The (11-20) surface of wurtzite GaAs (space group P63mc) (8.1 Å film) was studied in PBE, where its mean distance to the nearest neighbour equals 2.466 Å, its distance between the film's outermost nuclei equals 6.540 Å and its shortest distance between two atoms equals 2.447 Å.
Within PBE+D3(BJ), a 2D form of Sn2GeS2Se4 (space group Cm, #8) (2 layers) is found to have a mean distance to the nearest neighbour of 2.584 Å, a height between the outermost atoms of 9.102 Å and a mean spacing of the layers of 5.896 Å.
Within PBEsol, As2CrO6 (space group P-31m) (remark: doubtful) is found to have a mean distance to the nearest neighbour of 1.899 Å, a lattice constant a of 4.858 Å, a lattice constant c of 4.470 Å and a mean distance from As to its 6 nearest neighbours of 1.873 Å.
Within PBEsol, the (11-20) surface of Au2Ag (space group P-3m1, #164) (5.8 Å film) is found to have a mean distance to the nearest neighbour of 2.754 Å, a distance between the film's outermost nuclei of 4.220 Å and a shortest distance between two atoms of 2.750 Å.
Within PBEsol, the (10-10) surface of AlIn2Ga3As6 (space group P31m, #157) (12.3 Å film) is found to have a mean distance to the nearest neighbour of 2.475 Å, a distance between the film's outermost nuclei of 10.72 Å and a shortest distance between two atoms of 2.424 Å.
The (11-20) surface of Al2AsSb (space group P3m1, #156) (8.4 Å film) was studied in PBE, where its mean distance to the nearest neighbour equals 2.510 Å, its distance between the film's outermost nuclei equals 7.238 Å and its shortest distance between two atoms equals 2.435 Å.
Within PBE, the (001) surface of Ti2CrSi6 (space group C222) (19.3 Å film) (remark: doubtful) is found to have a mean distance to the nearest neighbour of 2.503 Å, a distance between the film's outermost nuclei of 17.32 Å and a shortest distance between two atoms of 2.478 Å.
A sheet of 2H-WS2 (space group P63/mmc) (2 layers) was studied in rev-vdW-DF2, where its mean distance to the nearest neighbour equals 2.417 Å, its height between the outermost atoms equals 9.385 Å and its mean spacing of the layers equals 6.229 Å.
Within r2SCAN, the (11-20) surface of ZrTiN2 (space group R-3m, #166) (4.7 Å film) is found to have a mean distance to the nearest neighbour of 2.116 Å, a distance between the film's outermost nuclei of 3.029 Å and a shortest distance between two atoms of 2.038 Å.
The (010) surface of ZrTiSi2 (space group Pmc21, #26) (10.4 Å film) was studied in PBE, where its mean distance to the nearest neighbour equals 2.525 Å, its distance between the film's outermost nuclei equals 9.321 Å and its shortest distance between two atoms equals 2.387 Å.
Within LDA, a (100)-oriented slab of W3Ge2Si4 (about 12 Å thick ({112} on the underlying tetragonal axes), with Ta for the outermost Si) is found to have a mean distance to the nearest neighbour of 2.530 Å, a height between the outermost atoms of 11.29 Å and a distance from a replaced site to the nearest atom of the rest of the film of 2.499 Å.
Within rev-vdW-DF2, a 2D form of Ge3SSeTe (space group P3m1, #156) (2 layers) is found to have a mean distance to the nearest neighbour of 2.636 Å, a height between the outermost atoms of 19.80 Å and a mean spacing of the layers of 10.94 Å.
The (001) surface of MnNbSi2 (space group P21, #4) (4.8 Å film) was studied in PBEsol (remark: doubtful), where its mean distance to the nearest neighbour equals 2.349 Å, its distance between the film's outermost nuclei equals 3.947 Å and its shortest distance between two atoms equals 2.314 Å.
A 2D form of Ti2WSSe5 was studied in PBE, where its mean distance to the nearest neighbour equals 2.509 Å, its height between the outermost atoms equals 3.391 Å, its lattice constant a equals 3.398 Å, its lattice constant b equals 17.78 Å, its mean distance from Ti to its 6 nearest neighbours equals 2.558 Å and its mean distance from W to its 6 nearest neighbours equals 2.536 Å.
A 2D form of MoSSe (space group P63mc, #186) (4 layers) was studied in PBE+D3(BJ), where its mean distance to the nearest neighbour equals 2.445 Å, its height between the outermost atoms equals 21.90 Å and its mean spacing of the layers equals 6.218 Å.
Within PBEsol, the (10-10) surface of BaCl2 (space group P-62m) (6.9 Å film) is found to have a mean distance to the nearest neighbour of 2.980 Å, a distance between the film's outermost nuclei of 6.880 Å and a shortest distance between two atoms of 2.902 Å.
The (11-20) surface of NaSn2As2 (space group R-3m, #166) (6.1 Å film) was studied in PBE, where its mean distance to the nearest neighbour equals 2.735 Å, its distance between the film's outermost nuclei equals 4.227 Å and its shortest distance between two atoms equals 2.640 Å.
The (100) surface of lithium nickel dioxide (space group C2/m, #12) (9.6 Å film) was studied in PBE, where its mean distance to the nearest neighbour equals 1.916 Å, its distance between the film's outermost nuclei equals 9.132 Å and its shortest distance between two atoms equals 1.838 Å.
The (11-20) surface of MoTiC2 (space group P-6m2, #187) (7.1 Å film) was studied in PBEsol, where its mean distance to the nearest neighbour equals 2.009 Å, its distance between the film's outermost nuclei equals 5.612 Å and its shortest distance between two atoms equals 1.947 Å.
A sheet of SnO (space group Pmn21) (2 layers) was studied in r²SCAN+rVV10, where its mean distance to the nearest neighbour equals 2.115 Å and its mean spacing of the layers equals 5.793 Å.
The (100) surface of MnP-type vanadium monoarsenide (space group Pnma, #62) (11.7 Å film) was studied in PBE, where its mean distance to the nearest neighbour equals 2.466 Å, its distance between the film's outermost nuclei equals 10.92 Å and its shortest distance between two atoms equals 2.410 Å.
The (11-20) surface of MnFe3 (space group P-6m2, #187) (6.1 Å film) was studied in PBEsol (remark: doubtful), where its mean distance to the nearest neighbour equals 2.320 Å, its distance between the film's outermost nuclei equals 4.721 Å and its shortest distance between two atoms equals 2.302 Å.
The (11-20) surface of TlGaPAs (space group P3m1) (6.1 Å film) was studied in PBEsol, where its mean distance to the nearest neighbour equals 2.444 Å, its distance between the film's outermost nuclei equals 4.860 Å and its shortest distance between two atoms equals 2.336 Å.
The (010) surface of ScNbSi2 (space group Pmc21, #26) (15.6 Å film) was studied in PBE, where its mean distance to the nearest neighbour equals 2.535 Å, its distance between the film's outermost nuclei equals 14.59 Å and its shortest distance between two atoms equals 2.388 Å.